First-principles data

Compound & System & Functional & Remark & Result \\
\hline
amorphous In-Ga oxide (In:Ga = 1:5) & Ga atom (bonded to 4 O; 2.07 Å from the defect) at an O vacancy holding one H (charge +1; as H on metal; the missing O was bonded to 3 Ga; nearest metals Ga at 1.9 Å, Ga at 2.1 Å, Ga at 2.4 Å, Ga at 3.4 Å and Ga at 3.6 Å) & HSE06 on r2SCAN geometries & such values missed their lab check; a learned potential made the glass; includes a lasting rearrangement of the glass & nuclear quadrupole coupling constant C_Q of ⁷¹Ga 14.9 MHz \\
amorphous form of Ga2O3 & Ga atom (bonded to 5 O; 3.42 Å from the defect) at an O vacancy holding one H (charge -1; as H on metal; the missing O was bonded to 3 Ga; nearest metals Ga at 1.4 Å, Ga at 1.5 Å, Ga at 2.6 Å, Ga at 2.8 Å and Ga at 3.4 Å) & r2SCAN & such values missed their lab check; a learned potential made the glass; the structure isn't a minimum in HSE06; metals trap two of the electrons & nuclear quadrupole coupling constant C_Q of ⁷¹Ga -9.1 MHz; ηQ 0.54 \\
amorphous ternary oxide containing indium and gallium in a mole ratio of 1 to 2 & Ga atom (bonded to 4 O; 3.72 Å from the defect) at an O vacancy (charge +2; the missing O was bonded to 1 In and 2 Ga; nearest metals Ga at 2.0 Å, Ga at 2.3 Å, In at 2.5 Å, Ga at 2.9 Å and Ga at 3.1 Å) & HSE06 on r2SCAN geometries & such values missed their lab check; a learned potential made the glass & nuclear quadrupole coupling constant C_Q of ⁷¹Ga -30.3 MHz \\
amorphous ternary oxide containing gallium and zinc in a mole ratio of 2 to 1 & Ga atom (bonded to 4 O at 1.83 to 1.88 Å), defect-free, quenched sample 4 & r2SCAN & such values missed their lab check; a learned potential made the glass & nuclear quadrupole coupling constant C_Q of ⁷¹Ga 6.2 MHz; ηQ 0.24 \\
amorphous ternary oxide containing gallium and zinc in a mole ratio of 1 to 1 & Ga atom (bonded to 4 O; 3.35 Å from the defect) at interstitial H (charge +1; as a hydroxyl; nearest metals Zn at 2.3 Å, Ga at 2.6 Å, Ga at 2.6 Å, Zn at 2.6 Å and Zn at 2.7 Å) & r2SCAN & such values missed their lab check; a learned potential made the glass & nuclear quadrupole coupling constant C_Q of ⁷¹Ga 12.6 MHz; ηQ 0.87 \\
amorphous Ga-Zn oxide (Ga:Zn = 5:1) & Ga atom (bonded to 4 O at 1.83 to 1.89 Å) (the higher in coupling of 2 such), defect-free, quenched sample 3 & r2SCAN & such values missed their lab check; a learned potential made the glass & nuclear quadrupole coupling constant C_Q of ⁷¹Ga 23.0 MHz; ηQ 0.21 \\